Calculated properties

r2SCAN+rVV10 gives the reaction [C5H14NSi]* + SiH2(NEt2)2 → NEt2* + [C5H14NSi]SiH2(NEt2)* (SiH2(NEt2)2 = bis(diethylamino)silane) at a full inhibitor layer of (dimethylamino)trimethylsilane (bound by SiMe3(NMe2) → SiC5H14N* + ½ H2; 1.9 per nm²) on bare Ru(0001) (1.57 nm² cell) (remark: not checked against measurements; from a constrained structure, not a true saddle) an ETS relative to the separated reactants of 2.85 eV and an Ea from the adsorbed state of 3.39 eV.
LAK on r2SCAN geometries predicts that an O atom (bonded to 1 In, 1 Ga and 2 Zn at 1.88 to 2.15 Å) in In-Ga-Zn oxide (amorphous, 5:1:6 metal atomic ratio) (melt-quench model no. 2, without defects) (remark: such values missed their lab check; a learned potential made the glass) has a C_Q(¹⁷O) of 1.66 MHz.
DFT (PBEsol) predicts that cobalt aluminide in #221 (remark: not checked against measurements) has a bulk Sharvin conductance per unit area in the [111] direction at room temperature of 0.439 ×10¹⁵ S/m².
LAK on r2SCAN geometries gives an O atom (bonded to 1 In, 1 Ga and 1 Zn at 1.80 to 2.11 Å) in In-Ga-Zn oxide (amorphous, 2:2:1 metal atomic ratio) (melt-quench model no. 2, without defects) (remark: such values missed their lab check; a learned potential made the glass) a C_Q(¹⁷O) of 5.57 MHz.
r2SCAN+rVV10//rev-vdW-DF2 predicts that the surface reaction cyclo[C(CH3)(O)CHCHCHCH](a) → CH3C(O)CHCHCHCH(a) on the Rh(111) facet (remark: the same calculation in rev-vdW-DF2 missed its lab check; the slab's lower magnetic state isn't used) has an activation energy from the adsorbed reactant of 0.70 eV.
transition-state theory with Eckart tunneling on r2SCAN-D4//ωB97X-D3(BJ) gives the gas-phase ligand exchange MoF6 + SiH2Cl2 → MoClF5 + SiH2ClF (remark: not checked against measurements) a log₁₀ of the second-order rate constant (cm³ molecule⁻¹ s⁻¹) in the infinite-pressure limit at 100 °C of -29.1, a log₁₀ of the second-order rate constant (cm³ molecule⁻¹ s⁻¹) in the infinite-pressure limit at 200 °C of -26.1, a log₁₀ of the second-order rate constant (cm³ molecule⁻¹ s⁻¹) in the infinite-pressure limit at 300 °C of -24.1 and a log₁₀ of the second-order rate constant (cm³ molecule⁻¹ s⁻¹) in the infinite-pressure limit at 400 °C of -22.6.
r2SCAN meta-GGA gives an In atom (bonded to 6 O; 3.88 Å from the defect) at interstitial H (charge -1; as H on metal; nearest metals Zn at 1.8 Å, In at 1.9 Å, Zn at 2.0 Å, Zn at 3.0 Å and In at 3.1 Å) in amorphous In-Zn oxide (In:Zn = 1:1) (remark: not checked against measurements; a learned potential made the glass; it may ionize in a larger cell; usually not the lowest form at this charge; without the cell's charged background, about 0.2 eV higher per unit of positive charge; with the core hole its sign may differ) an initial-state In 1s core-level shift (CLS) from the mean In binding energy in the defect-free film of 0.10 eV and a ΔEB(In 1s, initial state) with respect to the same site in the defect-free cell of 0.04 eV.
r2SCAN meta-GGA predicts that an O atom (neighbours Ga at 1.93 Å (which has 4 O), Zn at 1.94 Å (4 O), Ga at 2.16 Å (4 O), In at 2.17 Å (5 O); 2.1 Å from the defect) at an O vacancy (charge +1; the missing O was bonded to 1 Ga and 2 Zn; nearest metals Zn at 1.8 Å, Ga at 1.8 Å, Zn at 2.3 Å, Zn at 2.6 Å and Zn at 3.2 Å) in amorphous InGaZnO4 (a-InGaZnO4) (remark: a learned potential made the glass; it may ionize in a larger cell; this form is never the stable one in HSE06) has a s-projected atomic spin population (PAW sphere) of 0.007 electrons and a p spin population ρp inside the atom's PAW sphere of 0.045 electrons.
RPBE//rev-vdW-DF2 predicts that dissociation of adsorbed CH3CH(CH3)NH into CH3CH(CH3)N* and H* on Si-terminated CoSi2(111) (remark: not checked against measurements) has a reaction energy with each species adsorbed separately of 0.77 eV.
ωB97M-V/SMD//B3LYP-D4 gives the second intermediate in the aqueous cleavage of the Si-Ge bond of SiH2(GeH3)-GeH3 (a cluster model of SiGe) by water (helped by ethylenediamine) (3 further explicit waters, etchant at 1 mol/L, associative path; at this point: with the bond broken and a new group on the center) an IAO net charge q(Si) of the central atom of 0.89 e, an IAO atomic charge on the departing Ge atom of -0.37 e and a Si–O Wiberg index for the newly created bond of 0.78.
DD-r2SCAN predicts that Al on Hf's site next to a vacancy of O in HfO2 in Pca21 (in its lowest form at each charge) (remark: not checked against measurements) has a relaxation volume in charge state +1 with the Fermi level at the valence band maximum of -0.7 Å³, an Ω_rel for q = +1 with EF at the conduction-band minimum of 1.1 Å³, a dΔE_f/dε for (001) in-plane biaxial strain (positive in tension), q = +1, εF = 0 at the VBM of 48 meV/% and a formation energy strain slope, uniaxial tension ∥ [100], q = +1, EF − E_VBM = 0 of -9 meV/%.
PBE0-D3(BJ)//ωB97X-D3(BJ) predicts that the gas-phase dissociative electron attachment e⁻ + Al(OMe)2 → Al(OMe) + OCH3⁻ (remark: not checked against measurements) has a reaction threshold energy from thermochemistry at 0 K of 1.26 eV.